Calculations on the (110) surface of antifluorite Na2Se in Fm-3m (14.5 Å film) with HSE06@PBE yield an electron affinity of 2.4 eV.
Calculations on a sheet of WAsBr in P63mc (1 layer) with r2SCAN+D3(BJ) (remark: doubtful) yield an electron affinity of 5.1 eV.
With DFT (LDA), we obtain for orthorhombic BAlN2 (010) in Pmn21 (15.1 Å film) an electron affinity of 4.7 eV.
Calculations on fergusonite YNbO4 (110) (9.6 Å film) with HSE06@PBE yield an electron affinity of 1.2 eV.
With DFT (PBEsol), we obtain for monoclinic InGaPAs (010) in Cm (6.1 Å film) an electron affinity of 4.8 eV.
With PBE+D3, we obtain for the (11-20) surface of InGaAsSb in P3m1 (4.3 Å film) an electron affinity of 3.8 eV.
With DFT (PBE), we obtain for monoclinic MgCdZnO3 (010) in Cm (5.0 Å film) an electron affinity of 4.0 eV.
With PBE0@PBE, we obtain for trigonal BaMg2P2 (11-20) in P-3m1 (6.6 Å film) an electron affinity of 2.4 eV.